Computed values

amorphous In-Ga-Zn oxide (In:Ga:Zn = 1:3:6), Zn atom (bonded to 3 O at 1.85 to 1.90 Å), defect-free, quenched sample 8 / r²SCAN with semicore states (remark: such values missed their lab check; a learned potential made the glass) / ⁶⁷Zn quadrupolar coupling constant C_Q: 60.6 MHz
amorphous In-Ga-Zn oxide (In:Ga:Zn = 5:1:6), Zn atom (bonded to 4 O at 1.92 to 1.99 Å), defect-free, quenched sample 5 / LAK on r²SCAN geometries (remark: such values missed their lab check; a learned potential made the glass) / ⁶⁷Zn quadrupolar coupling constant C_Q: 20.9 MHz
In-Zn-O in the amorphous phase (In:Zn at. ratio 5:1), Zn atom (bonded to 4 O; 3.17 Å from the defect) at interstitial H (charge +1; as a hydroxyl; nearest metals Zn at 2.5 Å, In at 2.6 Å, In at 2.6 Å, In at 3.0 Å and Zn at 3.2 Å) / LAK on r²SCAN geometries (remark: such values missed their lab check; a learned potential made the glass) / ⁶⁷Zn quadrupolar coupling constant C_Q: -22.0 MHz
amorphous In-Ga-Zn-O (In:Ga:Zn = 1:4:1), Zn atom (bonded to 3 O and 1 H; to 4 O without the defect; 1.80 Å from the defect) at interstitial H (charge -1; as H on metal; nearest metals Ga at 1.6 Å, Zn at 1.8 Å, Ga at 2.8 Å, Ga at 2.9 Å and Ga at 3.0 Å) / LAK on r²SCAN geometries (remark: such values missed their lab check; a learned potential made the glass; usually not the lowest form at this charge) / ⁶⁷Zn quadrupolar coupling constant C_Q: 23.6 MHz
In-Zn-O in the amorphous phase (In:Zn at. ratio 1:3), Zn atom (bonded to 3 O; 3.89 Å from the defect) at interstitial H (charge +1; as a hydroxyl; nearest metals Zn at 2.3 Å, Zn at 2.5 Å, In at 2.6 Å, In at 2.9 Å and Zn at 2.9 Å) / HSE06 on r²SCAN geometries (remark: such values missed their lab check; a learned potential made the glass; includes a lasting rearrangement of the glass) / ⁶⁷Zn quadrupolar coupling constant C_Q: 55.1 MHz
amorphous In-Ga-Zn-O (In:Ga:Zn = 3:2:1), Zn atom (bonded to 5 O at 2.00 to 2.12 Å), pristine, quenched model 4 / r²SCAN with semicore states (remark: such values missed their lab check; a learned potential made the glass; the sign means little, as η is near 1) / ⁶⁷Zn quadrupolar coupling constant C_Q: 14.9 MHz
Ga-Zn-O in the amorphous phase (Ga:Zn at. ratio 1:2), Zn atom (bonded to 4 O; 2.60 Å from the defect) at interstitial H (charge -1; as a hydroxyl; nearest metals Zn at 2.4 Å, Ga at 2.6 Å, Zn at 2.6 Å, Ga at 2.6 Å and Zn at 3.0 Å) / r2SCAN meta-GGA (remark: such values missed their lab check; a learned potential made the glass; metals trap two of the electrons, and in HSE06 such forms are almost never as stable as charge +1; the sign means little, as η is near 1) / ⁶⁷Zn quadrupolar coupling constant C_Q: 10.1 MHz / EFG asymmetry parameter η: 0.98
Ga-Zn-O in the amorphous phase (Ga:Zn at. ratio 1:5), Zn atom (bonded to 4 O at 1.94 to 2.05 Å), pristine, quenched model 4 / r²SCAN with semicore states (remark: such values missed their lab check; a learned potential made the glass) / ⁶⁷Zn quadrupolar coupling constant C_Q: 24.0 MHz
Ga-Zn-O in the amorphous phase (Ga:Zn at. ratio 5:1), Zn atom (bonded to 4 O at 1.92 to 2.06 Å), pristine, quenched model 3 / r²SCAN with semicore states (remark: such values missed their lab check; a learned potential made the glass) / ⁶⁷Zn quadrupolar coupling constant C_Q: -13.7 MHz
In-Zn-O in the amorphous phase (In:Zn at. ratio 1:5), Zn atom (neighbours O at 1.94, 1.95 and 1.99 Å; H at 1.63 Å; nearest metal Zn at 3.00 Å; 1.64 Å from the defect) at an O vacancy holding two H (charge 0; as two H on metals; the missing O was bonded to 4 Zn; nearest metals Zn at 1.9 Å, Zn at 1.9 Å, Zn at 2.3 Å, Zn at 2.4 Å and Zn at 3.1 Å) / r2SCAN meta-GGA (remark: such values missed their lab check; a learned potential made the glass) / ⁶⁷Zn quadrupolar coupling constant C_Q: 16.2 MHz / EFG asymmetry parameter η: 0.16
amorphous In-Ga-Zn-O (In:Ga:Zn = 2:1:2), Zn atom (bonded to 3 O and 1 H; to 4 O without the defect; 1.74 Å from the defect) at an O vacancy with one H 3.2 Å away (charge -1; as H on metal; the missing O was bonded to 1 In, 1 Ga and 2 Zn; the metals nearest to the vacant site are Ga at 1.5 Å, In at 1.9 Å, Zn at 2.2 Å, In at 3.0 Å and In at 3.6 Å) / HSE06 on r²SCAN geometries (remark: such values missed their lab check; a learned potential made the glass; metals trap two of the electrons, and in HSE06 such forms are almost never as stable as charge +1) / ⁶⁷Zn quadrupolar coupling constant C_Q: 35.1 MHz
amorphous Ga-Zn oxide (Ga:Zn = 2:1), Zn atom (bonded to 4 O at 1.92 to 2.01 Å), defect-free, quenched sample 8 / r²SCAN with semicore states (remark: such values missed their lab check; a learned potential made the glass) / ⁶⁷Zn quadrupolar coupling constant C_Q: 20.3 MHz